Crystal  Symmetry  Functional  Result
Ti₃WIn₂  P4/mmm  GGA-PBEsol  ρλ figure of merit for c-axis transport 27.34 10⁻¹⁶ Ω m²; Poisson's ratio νH in the Hill approximation 0.300; polycrystalline longitudinal elastic wave velocity vl 4.883 km/s; vt (polycrystal) 2.611 km/s; ΘD (elastic) 334.2 K
ordered Sc₀.₈Ga₀.₂N  C2/m  HISS  mean atomic volume 11 A^3/atom
NbIrGe  P-6m2  HISS+SOC  calculated energy band gap 0.0 eV
CsBeAs  P-6m2  DD-RSH-CAM+SOC  calculated direct gap Eg,dir 1.773 eV
KB₃S₅  P1  r2SCAN+D3(BJ)  mean atomic volume 20 A^3/atom
InGa₃BP₅  R3m  HSE  effective mass of electrons 0.21 m₀
YTlSSe  P-6m2  r²SCAN  formation energy -1.7 eV per atom
bismuth oxysulfide  C2/c  r²SCAN  wavenumber of the lowest-lying optical phonon at the Brillouin zone centre (negative if imaginary) 44.80 cm-1; ε∞ (isotropic average) 8.318; direction-averaged n(0) 2.884